First-principles data

gaseous ScEt3, name: triethylscandium; ωB97X-D3(BJ); Sc-C distance (center to ligand) 2.171 Å; smallest C-Sc-C angle 117 degrees; largest C-Sc-C angle 125 degrees
gas-phase silylation ScCp2Cl + SiH4 → Sc(SiH3)CpCl + CpH; ωB97X-D3(BJ); Sc-C distance (reacting bond in the first reactant) 2.44 Å; Sc-C Mayer bond order (reacting bond in the first reactant) 1.82; Hirshfeld charge on the Sc in the first reactant 0.44 e; H-Si distance (reacting bond in the second reactant) 1.48 Å; H-Si Mayer bond order (reacting bond in the second reactant) 0.96
intermediate of the gas-phase protolysis ScCp3 + N2H4 → Sc(NH2NH)Cp2 + CpH, singlet, whose only reacting bonds are the old H-N and the new Sc-N; ωB97X-D3(BJ); Sc-C distance (bond that the reaction breaks) 4.56 Å; Sc-C Mayer bond order (bond that the reaction breaks) 0.02; H-N distance (bond that the reaction breaks) 1.03 Å; H-N Mayer bond order (bond that the reaction breaks) 0.87; Sc-N distance (bond that the reaction forms) 2.19 Å; Sc-N Mayer bond order (bond that the reaction forms) 1.02